the rhombohedral Ga3PO7(11-20)/cubic SiC2N4(100) heterojunction was studied in r2SCAN+rVV10 with HSE06 band edges, where its barrier height for holes going from Ga3PO7 to SiC2N4 equals -2.92 eV and its barrier height for electrons going from SiC2N4 to Ga3PO7 equals -3.01 eV.
the orthorhombic MoO3(100)/antifluorite Mg2Si(110) heterojunction, lattice match 2 was studied in r2SCAN+rVV10 with HSE06 band edges, where its barrier height for holes going from MoO3 to Mg2Si equals -2.84 eV and its barrier height for electrons going from Mg2Si to MoO3 equals -0.170 eV.